First-principles data

According to r2SCAN ΔSCF on r2SCAN+rVV10 geometries, an I atom (bonded to Si, and to Ru of the surface; one of 3 alike) of intact adsorbed SiI4 on Ru(0001) surface with a 1/4 ML p(2×2) oxygen adlayer in hcp hollow sites (adsorbate coverage of 0.99 per nm²) (remark: its lab check passed, but had no case like this; at best metastable, as a reacted form is lower) has an I 3d5/2 binding energy (referenced to the Fermi level, calibrated to one measured line) of 619.70 eV.
According to binary-encounter-Bethe (BEB) theory on G0W0 levels//ωB97X-D3(BJ), gaseous AlH2Ph (name: dihydrido(phenyl)aluminium) (remark: not checked against measurements) has an electron kinetic energy at the ionisation cross-section peak (E_peak) of 67 eV.
At the PBE0-D3(BJ)//ωB97X-D3(BJ) level, the gas-phase dissociative electron attachment e⁻ + AsMe2(NiPr2) → AsMe(NiPr2)⁻ + CH3 (remark: not checked against measurements) shows an E_th (thermochemical, 0 K) of 1.83 eV.
At the LAK on r2SCAN geometries level, a Zn atom (bonded to 4 O; 2.60 Å from the defect) at interstitial H (charge -1; as H on metal; nearest metals Ga at 1.6 Å, Zn at 2.6 Å, Ga at 2.8 Å, Zn at 2.9 Å and In at 3.0 Å) in amorphous In-Ga-Zn-O (In:Ga:Zn = 1:2:1) (remark: such values missed their lab check; a learned potential made the glass; usually not the lowest form at this charge; includes a lasting rearrangement of the glass) shows an electric quadrupole interaction constant C_Q(⁶⁷Zn) of -14.1 MHz.
At the RPBE on rescaled r2SCAN geometries level, a suspended 1.35 nm diameter [100]-oriented nanowire of CuAl2 (copper dialuminide) in No. 140 (60 atoms per unit cell, composition Al40Cu20, T = 300 K, transport along the wire axis) (remark: not checked against measurements; partly reconstructed from the ideal cut) shows a ballistic conductance of 7.38 G₀, a ballistic conductance per unit cross-sectional area of 0.382 ×10¹⁵ S/m², a ballistic conductance per unit area normalised by its bulk value of 0.406 and an electrical conductivity normalized to the bulk value for the same constant relaxation time of 0.155.
According to rev-vdW-DF2, Rh(acac)(CO)2 adsorbed on Rh(111) precovered with 7.6 CO per nm² (1.57 nm² cell, acac: acetylacetonate) has a Bader charge on the adsorbate (net) of 0.11 e, an adsorbate-induced work function change of -1.14 eV and a harmonic ν_max of the adsorbate of 3121 cm^-1.
According to PBE0-D3(BJ)/SMD//B3LYP-D4, oxidation in aqueous solution of the Si-Si bond in Si(OH)-Si at a corner atom of a ten-silicon-atom cage capped with H, mimicking a (111) face, by H2O2 together with NH3 (3 additional explicit waters, 1 M preassociated etchant, alternative (not the lowest) path, multistep oxidation) (remark: this method missed its lab check) has an overall free-energy barrier ΔG‡ (25 °C, largest climb from the reactants or any earlier minimum) of 58.1 kJ mol⁻¹.
At the LAK on r2SCAN geometries level, a Ga atom (bonded to 4 O; 3.72 Å from the defect) at interstitial H (charge +1; as a hydroxyl; nearest metals Zn at 2.4 Å, Zn at 2.5 Å, Ga at 2.6 Å, Zn at 2.7 Å and Ga at 3.0 Å) in amorphous gallium-zinc oxide (2:1 Ga:Zn) (remark: such values missed their lab check; a learned potential made the glass; includes a lasting rearrangement of the glass) shows a ⁷¹Ga NMR quadrupolar coupling parameter C_Q of -20.5 MHz.
At the LDA level, NaCl-type GaN with 25% Mg and 25% Ge substitution on the cation sublattice (σ = 0, single SQS configuration, Ga24Mg12Ge12N48) (remark: not checked against measurements) shows a unit-cell parameter a of 4.197 Å.
According to BEEF-vdW on rev-vdW-DF2 geometries, an ordered monolayer of the carboxylic acid C11H5F17O2 (R-COOH → RCOO* + ½ H2, R = 1H,1H,2H,2H-perfluorodecyl) on clean Au(111) (molecules packed at 3.43 per nm², 1 to a cell) (remark: not checked against measurements; without the herringbone reconstruction) has a ΔE_rxn per molecule (vs uncoated surface + gas, negative if favourable) of -0.35 eV and a substrate workfunction (WF) before SAM deposition of 5.37 eV.
At the LAK on r2SCAN geometries level, a Ga atom (bonded to 5 O; 2.48 Å from the defect) at an O vacancy holding one H (charge -1; as H on metal; the missing O was bonded to 4 Ga; nearest metals Ga at 1.4 Å, Ga at 1.8 Å, Ga at 2.3 Å, Ga at 2.5 Å and Ga at 3.3 Å) in amorphous indium-gallium oxide (1:5 In:Ga) (remark: such values missed their lab check; a learned potential made the glass; it may ionize in a larger cell; metals trap two of the electrons, and in HSE06 such forms are almost never as stable as charge +1) shows a ⁷¹Ga NMR quadrupolar coupling parameter C_Q of -15.5 MHz.
According to transition-state theory on RPBE//r2SCAN+rVV10, the reaction SiH3Cl(g) → SiH2Cl* + H* (dissociative adsorption; SiH2Cl goes to the Ge rest atom and H to the Ge adatom) at an adatom and the nearest rest atom (bare Ge and bare Ge) on adatom-reconstructed clean Ge(111)-2×2 (lateral cell area of 1.66 nm²) (remark: r2SCAN+rVV10 missed its lab check on barriers) has a log10 of the reaction rate per free site in s⁻¹ from the gas at 1 Torr and 300 °C of -7.4, a log10 of the reaction rate per free site in s⁻¹ from the gas at 1 Torr and 400 °C of -6.0 and a log10 of the reaction rate per free site in s⁻¹ from the gas at 1 Torr and 500 °C of -5.0.
According to PBEsol ΔSCF on HSE06 geometries, a Si atom (bonded to 1 O at 1.66 Å and 3 Si at 2.32 to 2.35 Å; 4.3 Å from the defect's centre; 1.1 Å into the Si from the interface) at interstitial H (charge -1; 2.6 Å into the Si from the interface) in a stack of SiO2 on Si(110) (remark: atoms' shifts narrowly missed their lab check; one small model of the interface; the frozen core made Si's shifts 12% too large in test molecules) has a Si 2p core-level shift relative to the mean binding energy inside defect-free Si of 0.22 eV, a Si 2p initial-state shift with respect to the average binding energy in the interior of the silicon without the defect of -0.15 eV and a final-state shift ΔE_FS(Si 2p) from the mean line inside defect-free Si of 0.37 eV.
At the RPBE//r2SCAN+rVV10 level, the etch step (*N)(*O)2Si(OH) + H2O(g) → (*N)(*O)Si(OH)2 + *OH (H2O breaking the Si-O back bond) on amorphous Si2N2O surface with 1.7 NH2/nm², 3.4 OH/nm² and 3.4 NH/nm² (reacting Si initially has nearest neighbors O at 1.62, 1.63 and 1.63 Å and N at 1.71 Å and loses its bond to the one at 1.63 Å, 1.18 nm² cell) (remark: not checked against measurements; its edge-sharing tetrahedra may be unusually reactive; one patch of a glass that a learned potential made; one site of one small amorphous model; the surface is metastable, as it has a lower form) shows an energy of reaction (infinitely separated reactants to product) of 0.79 eV.
According to r2SCAN molecular dynamics, one impact of a neutral 75 eV Ar atom on monoclinic HfO2(-111) after fluorination to a coverage of 18.3 F/nm² (along the normal, straight-in line passing 1.14 Å from F (z = +1.0 Å) and 1.30 Å from Hf (z = −0.5 Å), z from the top, slab at 0 K, when the projectile feels its largest force) (remark: one trajectory, not a mean) has an instantaneous force on the projectile of 39.6 eV/Å, a distance between the projectile and the nearest Hf atom of 1.73 Å, a projectile position along the inward surface normal, with the highest host atom as zero of -0.31 Å and a kinetic energy of the projectile of 38.13 eV.
According to DD-PBE0 on HSE06 geometries, As on In's site in zinc-blende InP in F-43m (charge +1, spin 1/2, about Td symmetry, nucleus: P with 4 In at 2.56 to 2.57 Å, 4.23 Å from the atom with the most spin, mean of 12 alike) has a site spin magnetisation (Voronoi-cell integration) of 0.011 electrons.
At the rev-vdW-DF2 level, the reaction MoCp2* → Mo(cyclo[CCHCHCHCH])(Cp)* + H* on Mo/Si-terminated tetragonal MoSi2(110) (remark: this method missed its lab check) shows an activation energy from the adsorbed reactant of 0.38 eV.
According to r2SCAN, N on O's site in hexagonal La2O3 in P-3m1 (net spin 1 μB at charge +6 and 0 μB at charge +5, in a metastable form at charge +5) (remark: it has rearranged away from the named sites; one charge is never the lowest (negative U); an unsure charge correction; one charge would lose its carrier to a band; from an extrapolated curve; such values missed their lab check) has a structural relaxation energy of the q = +6 state from the atomic positions of the q = +5 state of 2.20 eV.
According to LAK with a full core hole on r2SCAN geometries, an O atom (neighbours Ga at 1.85 Å (which has 4 O), Ga at 1.92 Å (4 O), Zn at 1.96 Å (4 O); 2.76 Å from the defect) at an O vacancy (charge 0; the missing O was bonded to 2 Ga and 1 Zn; nearest metals Zn at 1.5 Å, Ga at 1.9 Å, Ga at 2.4 Å, Zn at 3.2 Å and Zn at 3.4 Å) in amorphous gallium-zinc oxide (1:2 Ga:Zn) (broadening of 1 eV, energy axis shifted so the ZnO peak matches experiment) (remark: such values missed their lab check; a learned potential made the glass) has an O K-edge absorption onset at a cross section of 0.25 Mb of 532.21 eV, a spectral centroid E_c of the oxygen K-edge absorption in the range 528 to 548 eV of 538.52 eV, a 1st peak energy in O K-XANES (of 3 peaks) of 534.2 eV, a position of the 2nd of 3 oxygen K-edge absorption peaks of 537.0 eV and a photon energy at the 3rd of 3 O K-edge absorption maxima of 542.1 eV.
According to RPBE on r2SCAN geometries, vacancy-assisted Os migration in TiSi2 (titanium disilicide) in No. 70 (occupying the Ti lattice site, associated with a missing Ti atom, lattice constants in the order c > b > a) (remark: the same calculation in r2SCAN missed its lab check) has a Q at fixed vacancy concentration of 3.78 eV.
According to PBE0-D3(BJ)//ωB97X-D3(BJ), the exchange reaction IrF6(g) + In(CH3)3(g) → Ir(CH3)F5(g) + In(CH3)2F(g) (remark: not checked against measurements; strong spin-orbit coupling is left out) has a heat of reaction ΔH at 298 K of -115.8 kJ mol⁻¹.
At the r2SCAN level, an O atom (neighbours Ga at 1.98 Å (which has 4 O), In at 2.05 Å (4 O), In at 2.06 Å (5 O), Zn at 2.11 Å (4 O); 1.87 Å from the defect) at an O vacancy (charge +2; the missing O was bonded to 3 In and 1 Zn; nearest metals Zn at 2.1 Å, In at 2.3 Å, In at 2.4 Å, In at 2.6 Å and Ga at 3.8 Å) in amorphous In-Ga-Zn-O (In:Ga:Zn = 3:1:1) (remark: such values missed their lab check; a learned potential made the glass) shows an oxygen-17 quadrupolar coupling C_Q of -2.15 MHz and an asymmetry parameter of the nuclear quadrupole interaction of 0.53.
According to r2SCAN, Ge on Sb's site at the Ga core of the 30° Shockley partial in GaSb in F-43m (Burgers vector 1/6⟨112⟩, line along ⟨110⟩, glide plane (111), core structure: glide set, with its core atoms paired along the line, one defect per 17.3 Å of line) has a d_min(Ge–X) in bulk, X = any neighboring atom, charge state -1 of 2.46 Å and a Löwdin atomic charge on Ge in the bulk (q = -1) of -0.10 e.
At the DD-RSH-CAM level, Nb on Zn's site in zinc-blende ZnSe in F-43m (remark: less sure for a partly filled d or f shell) shows an ε(2+/+) − E_v of 0.60 eV, an E_c − ε(2+/+) of 2.48 eV, an ε(+/0) − E_v of 2.51 eV and an E_c − ε(+/0) of 0.58 eV.